Computed values

When intermetallic MnFe3 in P4/mmm, No. 123 is calculated with DFT-PBEsol, the net moment is 1.80 μB/atom.
When intermetallic Co3Pd4Ni in Pmm2, No. 25 (uniaxial [010] strain of +1%) is calculated with DFT-r2SCAN, the net moment is 1.03 μB/atom.
When intermetallic TiFeNi2 in I4/mmm, No. 139 (constrained to the TiFePt2 lattice) is calculated with PBEsol+SOC (remark: doubtful), the net moment is 0.62 μB/atom.
When Zr5Ti3Co2Ag6 in I4mm is calculated with DFT-r2SCAN, the net moment is 0.31 μB/atom.
We ran BEEF-vdW on intermetallic W5Co in Cmmm, No. 65 (uniaxial [100] strain of -0.75%) and found that its net moment is 0.28 μB/atom.
We ran DFT-PBEsol on VInSbF6 in P3, No. 143 (↑↑↓) and found that its net moment is 0.11 μB/atom.
We ran LC-ωPBE on ZnMn2SnO6 (zinc manganese tin oxide) in R3, No. 146 (FM) and found that its net moment is 0.80 μB/atom.
When Zr2FeIr2CoAl2 in P-4m2, No. 115 (uniaxial [001] strain of +1%) is calculated with DFT-PBEsol, the net moment is 0.09 μB/atom.
When intermetallic Pt7Ni2 in P-31m, No. 162 (AFM, alternating (0001) planes) is calculated with DFT-PBEsol, the net moment is 0.00 μB/atom.
When Mn6NiAs2 (manganese nickel arsenide) in P-62m, No. 189 is calculated with DFT-HSE06, the net moment is 3.06 μB/atom.
When Mn4N in Pm-3m is calculated with DFT-HSE06, the net moment is 3.07 μB/atom. When Mn4N (Pm-3m) is measured, the saturation moment per atom is 0.192 μB (0 K).
We ran DFT (LDA) on intermetallic Mn2FePtNi2 in P3m1, No. 156 and found that its net moment is 1.83 μB/atom.
When Sn2MnReO6 in Fm-3m (on the lattice of Pb2MnReO6) is calculated with r2SCAN-L, the net moment is 0.46 μB/atom.
We ran rMS-RPBEl on Fe4SiGe3 in Cm, No. 8 (FM) and found that its net moment is 0.70 μB/atom.
When CrSeS in P3m1 is calculated with r2SCAN+rVV10+SOC, the net moment is 0.74 μB/atom.
We ran DFT (LDA) on W2VTaS8 (tungsten vanadium tantalum sulfide) in Imm2, No. 44 and found that its net moment is 0.00 μB/atom.